Calculated properties

The (112̄0) surface of ZnLaSi [P6₃/mmc] (6.3-Å-thick slab) was studied in r2SCAN, where its density of states within about 0.2 eV of the Fermi level equals 0.570 states/eV per atom.
Within PBEsol, the (100) surface of USiS [P4/nmm] (5.6-Å-thick slab) is found to have a mean distance to the nearest neighbour of 2.579 Å, a distance between the film's outermost nuclei of 3.784 Å and a shortest distance between two atoms of 2.493 Å.
A neutral Cuᵢ center in RhSrO₆I [P312] (27-atom supercell, elemental reference states) was studied in PBEsol, where its formation energy equals 1.98 eV.
Within vdW-DF3-opt1, the (110) surface of InZnLaCa [F4̄3m] (5.3-Å-thick slab) (remark: doubtful: it includes the strain energy of another functional's geometry) is found to have a surface energy of 0.84 J/m².